crystal  case  theory  remark  result
α-cristobalite SiO2(101) surface with 4.9 single silanol groups per nm²  C atom (in C9H17N2O3Ti; bonded to 3 H and N; one of 4 alike) of the adsorbed product of the step O-Ti(C5H5)(NMe2)2* + O3 → O-Ti(NMe2)2(C5H5O3)* (earlier: TiCp(NMe2)3 binds at O-H and loses NMe2 as HNMe2), θ = 0.61 nm⁻²  HSE06 ΔSCF on r²SCAN+rVV10 geometries  not checked against measurements; the product may have lower forms  core-level C 1s binding-energy shift (relative to C bonded to 3 H and N in gaseous TiCp(NMe2)3) 0.62 eV
hydroxylated (-111) surface of monoclinic HfO2 with 2.3 terminal and 2.3 bridging OH groups per nm²  C atom (bonded to 3 C and Ru; one of 3 alike) of intact adsorbed (2,4-dimethylpentadienyl)(ethylcyclopentadienyl)ruthenium, θ = 0.76 nm⁻²  PBEsol ΔSCF on r²SCAN+rVV10 geometries  not checked against measurements  core-level C 1s binding-energy shift (relative to C bonded to 3 C and Ru in gaseous Ru(EtCp)(dmpd), a mean over 3 such atoms) -0.06 eV